Calculated properties

ScLuO3 (P3m1), at 10 GPa by GGA-PBEsol → lowest zone-center optical phonon frequency (negative if imaginary) 163.8 cm^-1
AgO (silver(II) oxide) (P42/mmc), (001)-plane biaxial strain: +1.6%, cell clamped out of plane by GGA-PBE → lowest zone-center optical phonon frequency (negative if imaginary) 113.0 cm^-1
Na6AsBi (P-6m2) by PBE+D3(BJ) → lowest zone-center optical phonon frequency (negative if imaginary) 50.37 cm^-1
AlNO4 (P21) by MACE-MPA-0 (machine-learned potential) → lowest zone-center optical phonon frequency (negative if imaginary) 55.51 cm^-1